Simulation summary

With HSE, we obtain for Cs2ScInI6 in Fm-3m a calculated electronic band gap of 2.5 eV.